First-principles data

DFT-PBEsol run on orthorhombic Y2Cu2Al intermetallic in Cmmm finished: volume per atom = 19.7 A^3/atom
DFT-r2SCAN run on cubic Ir2AlGa intermetallic in Fm-3m finished: heat of formation = -0.75 eV/atom
DFT-r2SCAN run on orthorhombic tantalum silicide TaSi in Cmmm finished: ρ = 11.14 g/cm^3, mean NN distance = 2.585 Å, cell length a = 3.551 Å, lattice parameter b = 4.672 Å, c-axis lattice parameter = 3.757 Å, average Ta-site bond length (12 nearest neighbors) = 2.839 Å
DFT-PBEsol run on TaTi2SiC4 in P3m1, -4.5% biaxial strain in the (10-10) plane finished: volume per atom = 11.9 A^3/atom
DFT-r2SCAN run on tetragonal LiY2Cu2 intermetallic in P4/mbm, at a pressure of 4 GPa finished: cell length a = 7.487 Å, c-axis lattice parameter = 3.574 Å, ρ = 5.170 g/cm^3, mean NN distance = 2.752 Å, shortest Li–X distance (X in the first shell) = 2.978 Å, maximum first-shell bond length around lithium = 3.574 Å
DFT-r2SCAN run on epsilon1-Cu3Ge in Pmmn, +0.8% uniaxial strain along [010] finished: density of states within about 0.2 eV of the Fermi energy = 0.262 states/eV per atom, E_strain = 0.168 meV per atom, uniaxial normal stress (compression negative) = 0.905 GPa
PET-OMat-S (machine-learned potential) run on hexagonal cerium cobalt boride CeCo3B2 in P6/mmm, +3% (0001) biaxial strain finished: E_strain = 13.42 meV per atom, average in-plane stress (tensile positive) = 6.037 GPa
DFT-HSE06 run on Ga4As3Bi in P-43m, +1.5% shear strain between [001] and [110] finished: theoretical bandgap = 0.26 eV
DFT (LDA) run on Ti2Sn in P63/mmc (remark: doubtful: it includes the strain energy of another functional's geometry) finished: heat of formation = -0.40 eV/atom
evGW@r2SCAN run on trigonal indium yttrium aluminum nitride InYAl2N4 in P3m1, -1.5% (0001) biaxial strain finished: theoretical direct gap Eg,dir = 2.645 eV
DFT-PBEsol run on monoclinic Ba2CdAuZn4 intermetallic in Pm (remark: doubtful: it relaxed to a cell whose proportions differ from the given one's by over 8%) finished: volume per atom = 22.9 A^3/atom
DFT-PBEsol run on triclinic zinc tin mercury sulfide Zn3SnHg2S6 in P1 finished: heat of formation = -0.47 eV/atom